[PBE] TlLuF4 in R-3m: magnetic moment = 0.00 μB per atom